First-principles data

* TlBaLaCuO5 (space group P4/nmm), double counting: following, kelvin: 600: PBEsol+DMFT at 600 K, paramagnetic DMFT gap in the paramagnetic phase 0.0 eV, effective mass enhancement from dynamical mean-field theory 3.2, DMFT electronic specific heat coefficient per formula unit 8.7 mJ/(mol K²), largest long-lived local moment along one axis in paramagnetic DMFT 0.4 μ_B, largest equal-time local moment ⟨m_z²⟩^(1/2) from dynamical mean-field theory (DMFT) 0.85 μ_B
* CrF₅Sc (space group P1̄), double counting: following, kelvin: 600: PBEsol+DMFT at 600 K, paramagnetic DMFT gap in the paramagnetic phase 3.5 eV, largest long-lived local moment along one axis in paramagnetic DMFT 3.9 μ_B, largest equal-time local moment ⟨m_z²⟩^(1/2) from dynamical mean-field theory (DMFT) 3.95 μ_B